When the neutral Bi vacancy (VBi) (site 1 of 3) in monoclinic Bi$_5$S$_7$ in C2/m (36-atom cell, Bi-rich) is calculated with MACE-MPA-0 (machine-learned potential), the formation energy is 0.01 eV.
When rhombohedral BaNiSn$_2$ in R-3m is calculated with r2SCAN, the volume per atom is 27.1 Å^3/atom.
We ran HSE06 on hexagonal AuScSn in P-62m and found that its DOS near E$_F$ (about ±0.4 eV) is 0.330 states/eV per atom.
When Hf incorporated on the Sr sublattice (HfSr) in orthorhombic perovskite O$_3$SrZr in Pnma (1 in 8) is calculated with PBEsol, the energy of substitution is 3.67 eV.
We ran vdW-DF on the (001) face of tetragonal Ba$_4$InO in I4$_1$/a (13.5 Å film) (remark: doubtful: it includes the strain energy of another functional's geometry) and found that its surface energy per unit area is 0.55 J/m^2.
We ran PBEsol on CaRhGe2 in C2/m and found that its DOS near E$_F$ (about ±0.4 eV) is 0.494 states/eV per atom.
We ran r2SCAN on the neutral Pd vacancy (Vac$_{Pd}$) in tetragonal Mo$_2$PdV$_3$ in P4/mmm (24-atom cell) and found that its avg. 1NN radial relaxation around the defect (+ outward, − inward) is -0.037 Å and its largest host-atom relaxation distance is 0.068 Å.
We ran HSE06 on the (111) face of L12 Pt$_3$Sn (11.6 Å film) and found that its workfunction is 5.33 eV.